CrAlCa2O5 [Ima2, no. 46] by DFT (r2SCAN) → volumetric mass density 3.76 g/cm^3, formation energy with respect to competing phases 0 meV per atom, cohesive energy (E_coh) 5.90 eV per atom
beta-AuSe [C2/m, no. 12] by optB86b-vdW → volumetric mass density 9.89 g/cm^3, formation energy with respect to competing phases -24 meV per atom, density of states at the Fermi energy 0.13 per eV per atom
Ni2Pr3BaO8 [Amm2, no. 38] by r2SCAN+U → volumetric mass density 7.14 g/cm^3, formation energy with respect to competing phases 6 meV per atom
Re2VO9 [Cmc21, no. 36] by r2SCAN+rVV10 → volumetric mass density 5.29 g/cm^3, formation energy with respect to competing phases 15 meV per atom, cohesive energy (E_coh) 5.81 eV per atom
IrBa3O6 [C2/m, no. 12] by DFT (r2SCAN) → volumetric mass density 6.91 g/cm^3, formation energy with respect to competing phases -8 meV per atom, cohesive energy (E_coh) 5.25 eV per atom